When dicarbonyl(methylcyclopentadienyl)(nitrosyl)molybdenum adsorbed on a full inhibitor layer of aniline (bound by aniline → C6H6N* + ½ H2; 2.7 per nm²) on clean W(110) (simulation cell cross-section 1.48 nm²) is calculated with optB88-vdW//r2SCAN+rVV10 (remark: not checked against measurements), the energy change on adsorption of the intact molecule (negative if bound) is -0.98 eV.
We ran HSE06-D3(BJ)//r2SCAN+rVV10 on the reaction O-H* + Hf(NO3)4 → O-Hf(NO3)3* + HNO3 at a full inhibitor layer of (dimethylamino)trimethylsilane (bound by SiMe3(NMe2) + H* → SiC3H9* + C2H7N; 2.5 per nm²) on amorphous HfO₂ with 6.7 OH per 100 Å² of surface (simulation cell cross-section 1.19 nm²) (remark: not checked against measurements; from a constrained structure, not a true saddle; one patch of a glass that a learned potential made) and found that its ΔETS (vs. separated reactants) is 0.51 eV, its ΔE‡ (from the adsorbed state) is 1.19 eV and its TS energy on the inhibited surface relative to that on the uninhibited surface, each at its best site is 1.99 eV.